Simulation summary

| Crystal | Space group | System | Theory | Remark | Result |
|---|---|---|---|---|---|
| bixbyite In₂O₃ | - | indium monovacancy (V_In), In site with C2 symmetry, charge state -3, free-carrier scattering neglected | HSE06 (partly with r2SCAN force constants) + T-matrix and Boltzmann transport | the same calculation in r2SCAN missed its lab check on dopants that give free carriers; the defect's scattering is probably a little low; the change in the bonds probably reaches beyond the atoms calculated; rough, as it's largely extrapolated to long waves; a lower structure may have been missed; this charge state may not be the stable one | lattice thermal conductivity at room temperature for a defect concentration of 1 × 10²¹ cm⁻³ 5.12 W/mK |
| Si(nPr)(OMe)3 adsorbed on bare RuO2(110) | - | coverage 0.85 per nm², intact | vdW-DF2 | - | closest bonding distance of adsorbate O to surface Ru 2.28 Å |
| sinoite (Si₂N₂O) | - | point defect v_O, μ_tot(q = +2) = 0 μB, μ_tot(q = +1) = 1 μB | HSE06 | one charge is never the lowest (negative U); such barriers missed their lab check, and real ones can be far lower | Marcus barrier height for electron trapping at the defect with charge +2 0.90 eV; classical thermal barrier for hole capture from the 1D configuration-coordinate model, starting charge state +1 0.02 eV; ΔEb for h⁺ capture (Marcus), initial charge state +1 0.03 eV |
| tantalum nitride (TaN) | P-6m2, No. 187 | point defect Heᵢ, in a 1 bar helium atmosphere, barring compound formation | r2SCAN+rVV10 on rescaled r2SCAN geometries | not checked against measurements | common logarithm of the equilibrium He-to-host atom ratio in solid solution at 100 °C -77.4; common logarithm of the equilibrium He-to-host atom ratio in solid solution at 400 °C -46.1; common logarithm of the equilibrium He-to-host atom ratio in solid solution at 800 °C -31.5 |
| 2×1 reconstruction of the Si₀.₅Ge₀.₅ (100) surface terminated with one hydrogen per dimerized atom | - | reaction Ge-H* + SiH4 → Ge-SiH3* + H2, 1.22 nm² periodic slab model | ωB97M-V//r2SCAN+rVV10 | r2SCAN+rVV10 missed its lab check on barriers; one random arrangement of the alloy | transition-state energy relative to the adsorbed state 2.35 eV; transition-state energy relative to the separated reactants 2.07 eV |
| indium gallium zinc oxide (InGaZnO₄) | P2/m, No. 10 | point defect Nb_Ga, host with row-type Ga–Zn order, defect in charge state q = +2 | r²SCAN | such values missed their lab check, which had only other elements | initial-state Ga 2p BE shift vs. pristine bulk (one atom, 3.3 Å from defect center) 0.92 eV; initial-state Zn 2p BE shift vs. the perfect crystal (avg. of 2 atoms, 3.3 Å from defect center) 0.93 eV; initial-state Ga 2p BE shift vs. the perfect crystal (avg. of 2 atoms, 3.4 Å from defect center) 0.79 eV; initial-state Zn 2p BE shift vs. the perfect crystal (avg. of 4 atoms, 3.4 Å from defect center) 0.83 eV; initial-state In 3d BE shift vs. pristine bulk (one atom, 3.7 Å from defect center) 0.65 eV |
| amorphous SiO₂ with 4.1×10¹⁴ OH/cm² | - | HfCl4 adsorbed on a full inhibitor layer of bis(dimethylamino)dimethylsilane (bound by SiMe2(NMe2)2 + H* → SiC4H12N* + C2H7N; 2.1 per nm²), less one molecule per cell,, 1.45 nm² slab cell, gas phase at 10 Pa | transition-state theory on ωB97M-V//r2SCAN+rVV10 | not checked against measurements; one patch of a glass that a learned potential made; the reference layer relaxed to a lower form; the slab has a lower form; with estimated vibrations | base-10 logarithm of the equilibrium fractional coverage of the intact adsorbate at 250 °C, without reactions -0.5 |
| gaseous Nb(NtBu)(NEt2)3 | - | name: (tert-butylimido)tris(diethylamido)niobium (TBTDEN) | ωB97X-D3(BJ) | - | zero point energy (ZPE) 14.880 eV |
| slab model of the monoclinic HfO₂ (001) surface (P21/c, free-standing, 6 cation layers) | - | 2 NH₃ adsorbed on each surface per 26 Å² cell | r2SCAN+rVV10 | not checked against measurements | average Bader charge per cation in cation layer 1 from each surface, both sides averaged 2.61 e; average Bader charge per cation in cation layer 2 from each surface, both sides averaged 2.65 e; average Bader charge per cation in cation layer 3 from each surface, both sides averaged 2.65 e |
| bare Ru(0001) | - | reaction AlMe2* → AlMe* + Me* (further dissociation; following AlMe3 → AlMe2* + Me*; the grafted Al is bonded to three Ru of the surface), 1.01 nm² cell | RPBE//r2SCAN+rVV10 | not checked against measurements; a higher saddle may lie on the way; a ligand had already left the adsorbed group, unlike in the equation; the starting fragment isn't quite the equation's; the surface rearranged as it relaxed | Ea 1.35 eV |
| beta-Si3N4 | P63/m | interstitial B | DD-RSH-CAM | a lower state may be missing; the guest may have taken a host atom's site; this method missed its lab check | trap level Et − Ev (2+/1+) 2.63 eV; trap depth Ec − Et (2+/1+) 4.25 eV; trap level Et − Ev (0/3-) 4.77 eV; trap depth Ec − Et (0/3-) 2.11 eV |
| abstraction reaction RhCl(CO)₂ + SiH₃ → Rh(CO)₂ + SiH₃Cl in the gas phase | - | - | CCSD(T)//ωB97X-D3(BJ) | the same calculation in ωB97M-V missed its lab check on activation energies; the saddle lies below the separated products; its basis overbinds saddles with such heavy atoms, so the barrier is probably too low | ΔH‡ (298 K, doublet path, vs. separated reactants) -135.1 kJ/mol |
| EI fragmentation of gaseous In(CF₃) to In⁺ (In(CF₃) + e⁻ → In⁺ + CF₃ + 2e⁻) | - | - | ωB97M-V//ωB97X-D3(BJ) | not checked against measurements | thermochemical threshold at 0 K 8.27 eV |
| asymmetric 44.4° grain boundary (1 -11 5)/(-1 -1 1) (Σ21) in CsCl-type NiAl | - | - | r²SCAN | not checked against measurements | grain boundary energy per unit area 1.31 J/m² |
| amorphous Ta2O5 with 4.7 OH per nm² | - | reaction C3H9Si* + H2 → C3H10Si + H* at a full inhibitor layer of (dimethylamino)trimethylsilane (bound by SiMe3(NMe2) + H* → SiC3H9* + C2H7N; 3.9 per nm²), 1.27 nm² cell, gas at 10 Pa | transition-state theory on rev-vdW-DF2//r2SCAN+rVV10 | r2SCAN+rVV10 missed its lab check on layers' densities and losses; one patch of a glass that a learned potential made; the loss may only thin the layer; the slab has a lower form; with estimated vibrations | log₁₀ of the net reaction rate per surface site (s⁻¹) at 150 °C, side reactions ignored -25.0; log₁₀ of the net reaction rate per surface site (s⁻¹) at 250 °C, side reactions ignored -19.7; log₁₀ of the net reaction rate per surface site (s⁻¹) at 350 °C, side reactions ignored -16.2; log₁₀ of the net reaction rate per surface site (s⁻¹) at 450 °C, side reactions ignored -13.6 |
| Ag | Fm-3m, No. 225 | Sn solute–vacancy exchange jump into a neighboring Ag site, hop length 2.9 Å, hop vector (0, 0.5, 0.5) in units of the lattice vectors a, b, c | RPBE | not checked against measurements | migration barrier 0.40 eV |
| In-Ga-Zn oxide (amorphous, 1:3:6 metal atomic ratio) | - | O atom (neighbours Ga at 1.85 Å (which has 4 O), Zn at 1.89 Å (4 O), Zn at 1.94 Å (4 O)), no defects, quench #3, broadening = 1 eV, energy calibrated to expt. ZnO peak | LAK with a full core hole on r2SCAN geometries | not checked against measurements; a learned potential made the glass | maximum cross-section σ_max of the 1st of 4 O K-edge absorption peaks 1.17 Mb; O K-edge XAS peak cross-section (peak 2 of 4) 0.72 Mb; σ_peak (O K-edge XAS, peak 3 of 4) 0.42 Mb; photoabsorption cross-section σ at O K-edge peak 4 of 4 0.46 Mb |
| 4H-SiC(0001) with 1 ML of H (one atop each surface Si) | - | MoO2Cl2 adsorbed, 0.98 nm² slab cell, gas phase at 10 Pa | transition-state theory on optB88-vdW//r2SCAN+rVV10 | not checked against measurements; on the hexagonally stacked one of this polytype's two terraces | base-10 logarithm of the equilibrium fractional coverage of the intact adsorbate at 250 °C, without reactions -9.3 |
| rutile phase of TiO₂ | - | (001) epi film, biaxial strain 0%, SG P42/mnm, ideal rutile axes a ≤ b | LDA | the same calculation in r2SCAN+rVV10 missed its lab check; r2SCAN+rVV10 missed a lab check of how strain shifts anatase's soft mode; undoped rutile TiO2 comes out much too soft | soft-mode frequency along the a axis 129 cm^-1; soft-mode frequency ωs in the b direction 129 cm^-1; wavenumber of the soft transverse optical phonon polarised along c 123 cm^-1; soft-mode fraction of the ionic dielectric tensor component ε_ion,aa 0.97; proportion of the ionic dielectric response along b arising from the soft phonon 0.97; proportion of the ionic dielectric response along c arising from the soft phonon 1 |
| OSG network (SiCOH) of composition Si₃₀C₁₀O₅₅H₃₀ with a third as many CH3 groups as silicon atoms | - | reaction Si-CH3 + H2O → Si-OH + CH4 of one molecule with one Si-CH3 bond, attack on Si bonded to 3 O and 1 C, cleaving one typical 1.83 Å bond to C that carries 3 H and 1 Si, at 110°, 111° and 111° to that bond | r2SCAN+rVV10 | not checked against measurements; the glass is a bond-switching model | insertion energy of the intact molecule from the gas phase to a site beside the bond in the empty glass -0.47 eV |
| the gas-phase reaction SiH3(NHMe) → SiH4 + HN=CH2 | - | - | PBE0-D3(BJ) | not checked against measurements | ΔrH(298 K) 160.0 kJ/mol; molar reaction entropy Δ_rS_m at 298 K and 1 bar 126 J/(mol K) |
| OH/H₂O-terminated GaN(0001) (3:1 ratio, all surface Ga atoms capped) | - | band of the bend of OH bonded to Ga (mixed with the wag of OH2 bonded to Ga; the higher in wavenumber of 2 such; 7 modes per cell), slab model with a cell area of 1.0 nm² | r2SCAN+rVV10 | the slab has an unscreened polarization field | harmonic vibrational frequency of the band's lowest mode 895 cm^-1; highest harmonic normal-mode frequency within the band 994 cm^-1 |
| rutile TiO2 with 2 Al for Ti and 2 Cl for O in 8 formula units | - | lowest arrangement found, stress-free, space group Cm, the ideal rutile cell's axes a ≤ b | PBEsol on r2SCAN+rVV10 geometries | this method missed its lab check | electronic dielectric constant along a 5.32; b-axis optical permittivity 5.32; electronic (ion-clamped) permittivity along c 6.50 |
| gas-phase formation of NbBr₄Cl and HBr from NbBr₅ and HCl by protonolysis | - | - | transition-state theory with Eckart tunneling on CCSD(T)//ωB97X-D3(BJ) | the same calculation in ωB97M-V missed its lab check on rates; its basis overbinds saddles with such heavy atoms, so the barrier is probably too low | log10 k_HPL at 100 °C (k in cm³/molecule/s) -16.6; log10 k_HPL at 200 °C (k in cm³/molecule/s) -15.9; log10 k_HPL at 300 °C (k in cm³/molecule/s) -15.4; log10 k_HPL at 400 °C (k in cm³/molecule/s) -15.0 |
| substitutional scandium at the Hf site in the 180° polarization domain wall lying on (100) in Pca2_1 HfO₂ | - | with the tetragonal pattern reversed and the polar layers in register, charge -1, defect at (0, 0, 0) of the non-polar parent's cell, one defect per 51 Å² of wall | r2SCAN+rVV10 | not checked against measurements; uncorrected for its images' field, which can attract the wall | trapping energy of the defect at the domain wall, positive if attractive 0.074 eV; abs(ΔE) between the two domains 0.000 eV |
| ordered In₀.₁₂₅Al₀.₈₇₅N | Cm, No. 8 | point defect K_In, ordered alloy | r²SCAN | - | net atomic charge of K from Bader analysis, defect charge state -2 0.67 e |
| O-deficient orthorhombic Pca2_1 ZrO₂ with uncompensated vacancies on 3.12% of the O sites | - | Zr₃₂O₆₂ supercell, -2% biaxial strain in the (001) film plane, monodomain, long axis in direction 1 and fluorite-referenced polarization in direction 3 | LDA | not checked against measurements | elastic tensor component C11 440 GPa; elastic tensor component C22 377 GPa; elastic tensor component C33 366 GPa; elastic tensor component C23 141 GPa; elastic tensor component C13 147 GPa; elastic tensor component C12 208 GPa |
| tetragonal ZrO₂ | - | point defect Niᵢ | r2SCAN with HSE06 band edges | a lower state may be missing; such peaks were too low in GaN | free-to-bound emission peak (radiative hole capture, initial q = +1) 2.22 eV |
| gas-phase DI channel e⁻ + MnH(CO)₃ → 2e⁻ + Mn(CO)₃⁺ + H | - | - | CCSD(T)//ωB97X-D3(BJ) | not checked against measurements; some of this molecule's thresholds have a large triples correction; a ground state's spin is unsure; spin-contaminated | thermochemical threshold at 0 K 9.14 eV |
| hydrogenated amorphous silicon carbonitride (SiCN:H) with 39% H (modelled as Si36N22C28H54) | - | reaction Si-CH3 + HBr → Si-Br + CH4 of one molecule with one Si-CH3 bond, lowest found in a search over such bonds | r2SCAN on r2SCAN+rVV10 geometries | the same calculation in r2SCAN+rVV10 missed its lab check on reaction energies; the glass is a bond-switching model | energy of reaction (referenced to the free gas and pristine glass, with the byproduct desorbed to the gas phase, negative when favorable) -1.33 eV |
| gas-phase reaction Al(OtBu)3 + H2O → Al(OH)(OtBu)2 + tBuOH | - | - | PBE0-D3(BJ) | not checked against measurements | ΔrH(298 K) 4.2 kJ/mol; molar reaction entropy Δ_rS_m at 298 K and 1 bar 43 J/(mol K) |
| SiBCN glass (H atomic fraction 8%, model stoichiometry Si₂₈B₂₄N₅₄C₈H₁₀) | - | reaction Si-C + NH3 → Si-NH2 + H-C of one molecule with one Si-C bond, attack on Si bonded to 3 N and 1 C, cleaving one typical 1.82 Å bond to C that carries 2 B and 2 Si, at 104°, 111° and 119° to that bond | rev-vdW-DF2 on r2SCAN+rVV10 geometries | the same calculation in r2SCAN+rVV10 missed its lab check on reaction energies; the glass is a bond-switching model; other bonds change too; this glass's gap and easiest reactions may be those of defects | energy change on reaction, starting from the free gas and the gas-free glass (negative when favoured) 6.45 eV |